rev-vdW-DF2 run on Zn on S's site in free-standing monolayer 2H-MoS2 (remark: a lower bound, as the guest's own compounds aren't counted; not checked against measurements) finished: zero-charge defect formation energy, molybdenum-rich growth conditions, bulk hcp Zn as reference phase = 2.09 eV, zero-charge defect formation energy, sulfur-rich growth conditions, bulk hcp Zn as reference phase = 3.43 eV
HSE06 hybrid DFT run on Hf_B in free-standing monolayer h-BN (remark: depends on the cell's size; a lower bound, as the guest's own compounds aren't counted; not checked against measurements) finished: zero-charge defect formation energy, boron-rich growth conditions, bulk hcp Hf as reference phase = 4.08 eV, zero-charge defect formation energy, nitrogen-rich growth conditions, bulk hcp Hf as reference phase = 1.41 eV